DFT results

r2SCAN+rVV10 predicts that CsAsH2 in Pmmn has a conduction-band density-of-states effective mass of 1.2 m0, a N_c at 300 K of 3.3e+19 per cm³, a spacing of the two lowest CBs of 0.00 eV, a hole effective mass of 0.72 m0, a hole DOS effective mass of 0.88 m0 and an effective density of states for holes at T = 300 K of 2.1e+19 per cm³.